Crystal, Symmetry, Case, Theory, Remark, Result
gaseous GeH3(vinyl), -, name: vinylgermane, ωB97M-V without VV10//ωB97X-D3(BJ), -, dipole moment μ 0.57 D
gas-phase dissociative ionization e⁻ + SnMeBr3 → SnBr3⁺ + CH3 + 2 e⁻, -, -, CCSD(T)//ωB97X-D3(BJ), not checked against measurements, 0 K thermochemical limit for the reaction 11.04 eV
bare a-InGaZnO4, -, "C atom (bonded to 2 H, C and Zn) of intact adsorbed ZnEt2, coverage 0.86 per nm²", PBEsol ΔSCF on r2SCAN+rVV10 geometries, "not checked against measurements; one small patch, and a learned potential made the glass; at best metastable, as a reacted form is lower", "core-level C 1s binding-energy shift (relative to C bonded to 2 H, C and Zn in gaseous ZnEt2) -0.23 eV"
O dangling bond with a single Hf back neighbor near the interface of an amorphous HfO2 film on monolayer WS2, -, 2.0 Å into the amorphous HfO2 from interface 1, HSE06+D3(BJ), one site in one model; a metastable level; this method missed its lab check, (0/-1) charge transition level above the a-HfO2 VBM 1.68 eV; E_CBM(a-HfO2) − ε(0/-1) 3.88 eV
removal of one neutral chlorine atom from GaF2Cl⁺ in vacuum to leave GaF2⁺, -, -, ωB97M-V//ωB97X-D3(BJ), not checked against measurements, energy of dissociation at 0 K 1.15 eV
otherwise H-terminated Si(001)-(2×1), -, "reaction SiCl4(g) → SiCl3* + Cl* (dissociative adsorption; SiCl3 goes to the Ge atom and Cl to the Si atom) at neighbouring atoms of two dimers in one row (bare Si and bare Ge), 2.36 nm² cell", r2SCAN+rVV10, -, "ZPE contribution to the surface reaction barrier E_a, referenced to the adsorbed reactant -0.01 eV; ZPE(TS) − ZPE(separated reactants) 0.00 eV; change in zero-point energy on adsorption, before reaction 0.01 eV; change in the product's energy relative to the separated reactants on including ZPE 0.03 eV"
WOI2/W(110) adsorption system, -, -, rev-vdW-DF2, "some starts fell apart, so it may be short-lived", shortest W(adsorbate)–W(surface) bond length 2.54 Å; minimum adsorbate–surface I–W distance 2.89 Å; minimum adsorbate–surface O–W distance 2.03 Å; longest intra-adsorbate W-I bond length 3.36 Å; r(W–O) within the adsorbate 1.84 Å
cubic diamond (carbon), -, "substitutional Ag atom, neutral, 3 unpaired electrons", DFT-PBEsol, "from a small supercell, whose images affect the defect strongly", distance between Ag and its 4 nearest C neighbours 1.88 Å; spring constant along the Ag–C axis for each of the 4 nearest C atoms 23.9 eV/Å²
clean (111) surface of rhodium, -, "Si atom (in BrSi; bonded to Br, and to 3 Rh of the surface) of reacted SiBr4 (split into BrSi (on Rh) and 3 × Br (on Rh)), coverage 1.01 per nm²", r2SCAN ΔSCF on r2SCAN+rVV10 geometries, not checked against measurements; other products may be lower, "Si 2p3/2 binding energy shift relative to Si bonded to 4 Br in gas-phase SiBr4, with the work function of the adsorbate-free surface added -4.85 eV; initial-state Si 2p3/2 binding energy shift (vs. Si bound to 4 Br in gaseous SiBr4, work function of the adsorbate-free surface added) -1.93 eV; screening contribution to the Si 2p3/2 binding energy shift with respect to Si bound to 4 Br in gaseous SiBr4, with the work function of the adsorbate-free surface added -2.92 eV"
gas-phase EI fragmentation pathway RuF3(OH) + e⁻ → [RuF3]⁺ + OH + 2e⁻, -, -, r2SCAN-D4//ωB97X-D3(BJ), not checked against measurements; a ground state's spin is unsure, 0 K thermochemical limit for the reaction 13.47 eV
In in place of one Ru atom 3.0 Å below the Ru(10-10) surface, -, -, rev-vdW-DF2, this method missed its lab check on pure metals, ΔE for host + InH3(g) → host with In in place of one Ru + 3/2 H2(g) + Ru(s) -0.83 eV; E_segr from a like site at 4.6 Å depth to this site (negative if exothermic) 0.14 eV
rock-salt GaN doped with 33.3 at.% Er (cation basis), -, "stress-free, one quasi-random Ga32Er16N48 cell", DFT (LDA), the same calculation in r2SCAN+rVV10 missed its lab check, relative energy (wurtzite phase = 0) 388.6 meV per formula unit
dissociative electron attachment to gas-phase Co(CO)(NO)(PH3) producing Co(CO)(PH3)⁻ and NO, -, -, PBE0-D3(BJ)//ωB97X-D3(BJ), not checked against measurements; a ground state's spin is unsure; a structure keeps a stray imaginary mode, 0 K thermochemical limit for the reaction 1.74 eV
two-atom system of uncharged H and W in free space, -, "lowest electronic state found, relative to the separate atoms", scalar-relativistic PBE0, not checked against measurements, V(r = 0.07 Å) 8086.8 eV; V(r = 0.1 Å) 4608.5 eV; V(r = 0.125 Å) 3159.0 eV; V(r = 0.15 Å) 2266.6 eV; V(r = 0.2 Å) 1262.8 eV; V(r = 0.25 Å) 764.9 eV
O in-diffusion at Al-terminated Al3Ti(110), -, "the most weakly bound atom of an adsorbed layer of 5.7 O atoms/nm² (4 per cell), with the others left on the surface, from its most stable site on the surface to that up to 2.15 Å deep", rev-vdW-DF2 + harmonic transition-state theory, "not checked against measurements; metastable, as a structure with another adatom moved lies lower; the saddle leads to a state with another adatom moved", common logarithm of the first-order rate constant (s⁻¹) at 200 °C 5.8; common logarithm of the first-order rate constant (s⁻¹) at 300 °C 7.1; common logarithm of the first-order rate constant (s⁻¹) at 400 °C 8.0
the reaction Ni(CH3N(CH3)CH2C(CH3)O)(dmap)* → Ni(dmap)* + CH3N(CH3)CH2C(CH3)O* on Al/Ni-terminated NiAl(110), -, dmap: 1-dimethylamino-2-propoxide, harmonic transition-state theory on rev-vdW-DF2, "this method missed its lab check on barriers; close to its periodic image, so may depend on the cell's size; no saddle was found on the path", "log10 of the rate constant of the forward reaction in s⁻¹ at 200 °C 10.3; log10 of the rate constant of the forward reaction in s⁻¹ at 300 °C 11.0; log10 of the rate constant of the forward reaction in s⁻¹ at 400 °C 11.4; log10 of the reverse rate constant in s⁻¹ at 300 °C, per site at unit coverages 8.4"
CHCHCHCHCC/Mo(110) adsorption system, -, -, rev-vdW-DF2, -, net adsorbate charge (Bader partitioning of the electron density) -2.22 e; ΔΦ (after minus before adsorption) at one adsorbate per 1.12 nm² -0.32 eV; largest harmonic frequency of the adsorbed species 3040 cm⁻¹
amorphous oxide with a metal composition of In:Ga:Zn = 5:1:6, -, "12 non-hydroxyl O atoms (those within 4 Å of the defect) at interstitial H (charge +1; as a hydroxyl; nearest metals Zn at 2.6 Å, In at 2.7 Å, In at 2.7 Å, In at 2.9 Å and Zn at 2.9 Å)", DFT-r2SCAN, "not checked against measurements; a learned potential made the glass; without the cell's charged background, about 0.2 eV higher per unit of positive charge", initial-state ⟨E_B(defect) − E_B(no defect)⟩ for the O 1s level of the same atoms 0.03 eV
RuF5* + Al* → RuF4* + AlF* on Al-terminated RuAl(100), -, -, rev-vdW-DF2, this method puts whole depositions too far uphill, "energy change of the surface reaction, each species adsorbed on its own -1.86 eV"
fluorine-terminated silicon (110) with one Si-F bond per top-layer atom, -, "etch step (*Si)SiF3 + *Si-F → *Si-*Si + SiF4(g) (SiF4 leaving, with a neighbour's F; once the site has reacted with 2 F2), 1.25 nm² cell", r2SCAN+rVV10, "its k-points omit Γ, so the gap may be too wide; the saddle covers only a later part of the step", "calculated E_gap (thin slab, incl. surface states, TS) 1.77 eV"
wurtzite GaN with La on 4.17% of the cation sites, -, "stress-free, one quasi-random Ga46La2N48 cell, uniform polarization reversal through the layered hexagonal structure", DFT-r2SCAN, the same calculation in r2SCAN+rVV10 missed its lab check; real films switch at far lower fields, "intrinsic coercive field from max. dE/dP along the path, forward switching 36.3 MV/cm; E_c (intrinsic, max. path slope, backward) 36.3 MV/cm"
fluorinated (-111)-oriented slab of monoclinic HfO2 with 18.3 × 10¹⁴ fluorine atoms per cm², -, "ligand transfer F* + HCOOH → HCOO* + HF, which hands HCOO to a top Hf atom (originally bonded to 5 F and 3 O), 1.31 nm² cell", rev-vdW-DF2//r2SCAN+rVV10, "not checked against measurements; the starting site has a lower form; the surface is metastable, as it has a lower form", "adsorption energy of the reactant in the initial state, negative when bound -1.04 eV; E(adsorbed products) − E(separated reactants) 0.25 eV; overall reaction energy for the lowest-energy surface structure found, separated reactants to separated products -0.28 eV"
GaAs (gallium arsenide), F-43m, "in compression along [100], other stresses relaxed", DFT-r2SCAN, -, Ga-As bond length (most elongated or least shortened bond) under a compressive strain of 10% 2.437 Å; Ga-As bond length (most elongated or least shortened bond) under a compressive strain of 12% 2.437 Å; Ga-As bond length (most elongated or least shortened bond) under a compressive strain of 14% 2.437 Å; Ga-As bond length (most elongated or least shortened bond) under a compressive strain of 16% 2.439 Å; Ga-As bond length (most elongated or least shortened bond) under a compressive strain of 18% 2.442 Å; Ga-As bond length (most elongated or least shortened bond) under a compressive strain of 20% 2.445 Å
the gas-phase reaction Bi(NHMe)3 → BiH(NHMe)2 + HN=CH2, -, -, CCSD(T)//PBE0-D3(BJ), not checked against measurements, ΔH‡_298K for a single step 185.3 kJ/mol
the gas-phase dissociation TiCl4(AsH3)⁻ → TiCl3(AsH3)⁻ + Cl, -, -, ωB97M-V//ωB97X-D3(BJ), not checked against measurements; far from the other functionals, energy of dissociation at 0 K 4.16 eV
amorphous In-Ga-Zn oxide (In:Ga:Zn = 2:1:2), -, "O atom (bonded to 3 In; 2.78 Å from the defect) at interstitial H (charge -1; as a hydroxyl; nearest metals Zn at 2.4 Å, Ga at 2.5 Å, Ga at 2.6 Å, In at 2.8 Å and Ga at 2.8 Å)", HSE06 on r2SCAN geometries, "such values missed their lab check; a learned potential made the glass; the structure isn't a minimum in HSE06; it may ionize in a larger cell; metals trap two of the electrons, and in HSE06 such forms are almost never as stable as charge +1; includes a lasting rearrangement of the glass", NQCC C_Q for ¹⁷O 5.55 MHz
PtSi (platinum silicide), Pnma, "isolated [100] nanowire with a diameter of 0.74 nm, made, 16 atoms per repeat, as Pt8Si8, 300 K, current along the wire", PBEsol + non-self-consistent spin-orbit coupling on rescaled r2SCAN geometries, "not checked against measurements; partly reconstructed from the ideal cut; gapped, so only thermal carriers conduct and the value is very unsure", "G_ball 0.818 G₀; area-normalized ballistic conductance 0.149 ×10¹⁵ S/m²; ballistic conductance per unit area normalised by its bulk value 0.330; conductivity ratio σ/σ_bulk assuming equal, constant relaxation times 0.0734"
splitting of a free CClBr2I molecule into neutral CClBrI and Br fragments, -, -, PBE0-D3(BJ)//ωB97X-D3(BJ), not checked against measurements, BDE at 0 K 2.13 eV
amorphous indium-zinc oxide (1:1 In:Zn), -, "O atom (bonded to 3 In and 1 Zn at 1.90 to 2.32 Å), defect-free, quenched sample 4", DFT-r2SCAN, such values missed their lab check; a learned potential made the glass, NQCC C_Q for ¹⁷O -2.69 MHz; η (EFG) 0.47
SiHBr2(ads) → SiHBr(ads) + Br(ads) on Si-terminated tetragonal WSi2(112), -, -, rev-vdW-DF2, not checked against measurements; the surface itself rearranges, "energy change of the surface reaction, each species adsorbed on its own -0.49 eV"
aqueous reaction H11N5Si3 (SMILES N[Si]1(N)N[SiH2]N[SiH2]N1) + H3PO4 → Si(NH2)2(OP(O)(OH)2)(NHSiH2NHSiH2NH2), -, "undissociated molecules at 1 mol/L in pure water, no explicit solvent", ωB97M-V/C-PCM//B3LYP-D4, checked against only a few measurements, Gibbs free energy of reaction at 25 °C -53.3 kJ/mol
gas-phase dissociative electron attachment e⁻ + SiH(NHtBu) → Si(NHtBu) + H⁻, -, -, B2GP-PLYP-D3(BJ)//ωB97X-D3(BJ), not checked against measurements, 0 K thermochemical limit for the reaction 2.62 eV